Simulation summary

| crystal | space group | system | theory | remark | effective mode energy in charge state 0, one-dimensional 0/-1 configuration coordinate [meV] | Franck–Condon relaxation energy in charge state -1 after a vertical transition from charge state 0 [eV] | Huang-Rhys parameter for charge state -1, from the relaxed geometry of charge state 0 | effective mode energy in charge state -1, one-dimensional 0/-1 configuration coordinate [meV] | emission linewidth at 0 K for electron capture by the 0 charge state [eV] |
|---|---|---|---|---|---|---|---|---|---|
| o-HfO<sub>2</sub> | Pca2<sub>1</sub> | Lu-for-Hf substitution (LuHf), net spin moment: 1 μB for charge 0, 0 μB for charge -1 | r2SCAN | the same atoms are lower as another defect; such values missed their lab check | 19 | 0.79 | 21 | 28 | 0.50 |